Computed values

At the TM level, orthorhombic Zn2Nb (Immm, No. 71) (on the lattice of NbPd2) (remark: doubtful: the cell isn't fully relaxed) shows a density of states within about 0.2 eV of the Fermi energy of 0.992 states/eV per atom and an average Fermi velocity of 2.970 10⁵ m/s.